Within r²SCAN+U, Ba2CuMoO6 (space group Cmc2_1) (element: Cu) is found to have a copper binding energy (weakest-bound atom) of 1.60 eV, a negative of the relaxation volume of the lowest-energy Cu vacancy of -2.5 Å3 and a change in total magnetic moment of the cell on removing one Cu atom of -3 Bohr magnetons.